Calculated properties

clean Ru(0001) surface, bis(ethylcyclopentadienyl)ruthenium adsorbed on a full inhibitor layer of N,N-dimethylaniline (bound by PhNMe2 → C8H10N* + ½ H2; 1.9 per nm²), less one molecule per cell,, 1.57 nm² surface unit cell | r2SCAN+rVV10 | d<sub>min</sub>(C_molecule–Ru_surface) 2.76 Å | height of the precursor Ru atom above the topmost heavy atom of the undisturbed layer 1.4 Å | net QTAIM (Bader) charge of the adsorbed species -0.07 e